Calculated properties

[LDA] orthorhombic Mo2C, at p = 2.5 GPa: lowest zone-center optical phonon frequency (negative if imaginary) = 147.0 cm⁻¹
[r²SCAN] Ta2HfNbCo6Ge2 in P3m1 (remark: doubtful: it includes the strain energy of another functional's geometry): formation energy from the elements = -0.3 eV/atom
[PBE] Sn3GeSi2N8 in Pm, -1.5% (001) biaxial strain: lattice constant a = 8.208 Å, cell length b = 3.159 Å, c-axis length = 8.410 Å, crystallographic density D_x = 5.151 g/cm3, mean NN distance = 1.848 Å, smallest first-neighbour distance of tin = 1.981 Å
[PBEsol] IrNiGeSi in Pmc21, -0.5% uniaxial strain along [010]: atomic volume = 14 A^3/atom
[PBE] In3AlGa2P3As3 in P31m, ordered, space group P31m, 67% unlike pairs: atomic volume = 25 A^3/atom
[HSE06] SiO2 in Pna2_1: calculated E_g = 7.4 eV [experiment: SiO2 (amorphous, fused silica): band gap 8.9 eV]
[PBE] RhCoNi2 in C2/m: calculated E_g = 0.0 eV
[PBE] Mo3Al5 in P4/mmm: formation energy from the elements = -0.1 eV/atom
[PBEsol] Pb2AlNbO6 in P4/mmm (remark: doubtful): electron band mass = 0.41 mₑ
[PBE+U] SrYCo4O7 in C2: lattice constant a = 8.778 Å, cell length b = 8.977 Å, c-axis length = 6.191 Å, β (conventional cell) = 134.7 deg
[SevenNet-l3i5 (machine-learned potential)] NiCuAl2 in Cmmm: lowest zone-center optical phonon frequency (negative if imaginary) = -72.32 cm⁻¹
[PBEsol] Sn2Si3CGe4 in R3m, at p = 2 GPa: atomic volume = 21 A^3/atom
[PET-OMat-S (machine-learned potential)] SnPb3SSe2Te in Pmm2: atomic volume = 30 A^3/atom
[PBE] wurtzite CdSe in P6_3mc, initialized in the wurtzite phase: calculated minimum direct band gap = 0.550 eV [experiment: band gap 1.8 eV (hexagonal)]
[LDA] GaAl2As3 in P3m1, +1.6% uniaxial deformation along [1-100]: atomic volume = 23 A^3/atom
[PBE] Li4Zr2SiGeO10 in P-4m2: calculated E_g = 4.4 eV